{"formula": "formation of [GaF(OH)3]⁻ and NH3 from [Ga(OH)3(NH2)]⁻ and HF in aqueous solution", "case": "undissociated species, c = 1 mol/L, pure H2O as implicit solvent only", "xc": "PBE0-D3(BJ)/SMD//B3LYP-D4", "remark": "checked against only a few measurements; the continuum hydrates HF too weakly; continuum solvation is poor at so high a charge", "Gibbs energy of reaction at 25 °C [kJ/mol]": -100.5}
{"formula": "reaction in water with H2O and Si(OH)3(OHf(OH)3) as reactants and Si(OH)4 and Hf(OH)4 as products", "case": "undissociated species, c = 1 mol/L, pure H2O as implicit solvent only", "xc": "ωB97M-V/SMD//B3LYP-D4", "remark": "checked against only a few measurements", "Gibbs energy of reaction at 25 °C [kJ/mol]": 15.2, "electronic energy of reaction [kJ/mol]": 33.4}
{"formula": "transformation of H2O plus Ge(OH)(GeH3)3 into GeH4 plus Ge(OH)2(GeH3)2 under aqueous conditions", "case": "undissociated species, c = 1 mol/L, pure H2O as implicit solvent only", "xc": "LC-ωPBE-D3(BJ)/SMD//B3LYP-D4", "remark": "checked against only a few measurements", "Gibbs energy of reaction at 25 °C [kJ/mol]": -7.6}
{"formula": "the aqueous reaction NH2OH + Si(OH)3(OAl(OH)2(H2O)) → Al(OH)2(ONH2)(H2O) + Si(OH)4", "case": "undissociated molecules at 1 mol/L in pure water, no explicit solvent", "xc": "ωB97M-V/C-PCM//B3LYP-D4", "remark": "checked against only a few measurements", "Gibbs energy of reaction at 25 °C [kJ/mol]": -4.9}
{"formula": "transformation of HF plus SiH(SiH3)(OSiH3)2 into SiHF(OSiH3)2 plus SiH4 under aqueous conditions", "case": "undissociated species, c = 1 mol/L, pure H2O as implicit solvent only", "xc": "DLPNO-CCSD(T)/CBS//B3LYP-D4 plus ωB97M-V/SMD solvation", "remark": "checked against only a few measurements; the continuum hydrates HF too weakly", "Gibbs energy of reaction at 25 °C [kJ/mol]": -162.9}
{"formula": "transformation of H2O plus Ge(SiH3)4 into Ge(OH)(SiH3)3 plus SiH4 under aqueous conditions", "case": "undissociated species, c = 1 mol/L, pure H2O as implicit solvent only", "xc": "DLPNO-CCSD(T)/CBS//B3LYP-D4 plus ωB97M-V/SMD solvation", "remark": "checked against only a few measurements", "Gibbs energy of reaction at 25 °C [kJ/mol]": 25.6}
{"formula": "transformation of H2O plus GaCl2(NH2)(H2O) into NH3 plus GaCl2(OH)(H2O) under aqueous conditions", "case": "undissociated species, c = 1 mol/L, pure H2O as implicit solvent only", "xc": "r²SCAN-D4/SMD//B3LYP-D4", "remark": "checked against only a few measurements", "Gibbs energy of reaction at 25 °C [kJ/mol]": 50.2}
{"formula": "transformation of Si(NH2)(NHSiH3)3 plus H2O2 into NH3 plus Si(OOH)(NHSiH3)3 under aqueous conditions", "case": "undissociated species, c = 1 mol/L, pure H2O as implicit solvent only", "xc": "r²SCAN-D4/SMD//B3LYP-D4", "remark": "checked against only a few measurements", "Gibbs energy of reaction at 25 °C [kJ/mol]": -38.0}
{"formula": "the aqueous reaction H2O + Si(OH)(GeH3)3 → Si(OH)2(GeH3)2 + GeH4", "case": "undissociated molecules at 1 mol/L in pure water, no explicit solvent", "xc": "DLPNO-CCSD(T)/CBS//B3LYP-D4 plus ωB97M-V/SMD solvation", "remark": "checked against only a few measurements", "Gibbs energy of reaction at 25 °C [kJ/mol]": -80.2}
{"formula": "solution-phase process SiF3(N(SiH3)2) + NH2OH → SiF3(ONH2) + SiH3(NHSiH3) (solvent: water)", "case": "undissociated species, c = 1 mol/L, pure H2O as implicit solvent only", "xc": "LC-ωPBE-D3(BJ)/SMD//B3LYP-D4", "remark": "checked against only a few measurements", "Gibbs energy of reaction at 25 °C [kJ/mol]": -12.8}
{"formula": "the aqueous reaction H2O + Ge(OH)3(SnH3) → Ge(OH)4 + SnH4", "case": "undissociated molecules at 1 mol/L in pure water, no explicit solvent", "xc": "r²SCAN-D4/SMD//B3LYP-D4", "remark": "checked against only a few measurements", "Gibbs energy of reaction at 25 °C [kJ/mol]": 2.5}
{"formula": "reaction in water with H2O and SiF3(OP(O)(OH)2) as reactants and H3PO4 and SiF3(OH) as products", "case": "undissociated species, c = 1 mol/L, pure H2O as implicit solvent only", "xc": "r²SCAN-D4/SMD//B3LYP-D4", "remark": "checked against only a few measurements", "Gibbs energy of reaction at 25 °C [kJ/mol]": -24.9}